Simulation summary

Q: What does r²SCAN give for Al4 Ga1 P5 [I-4m2, #119]?
A: The lowest q = 0 optical phonon frequency ν_opt (minus sign if imaginary) is 93.36 cm⁻¹, the ε∞ (isotropic average) is 7.704, the orientationally averaged refractive index in the long-wavelength limit is 2.776 and the optical birefringence (extraordinary minus ordinary) is -0.006.

Q: What does HSE06 give for Al1 Rh1 S6 Sc2 [R-3, #148]?
A: The average volume per atom is 18.8 Å³ per atom.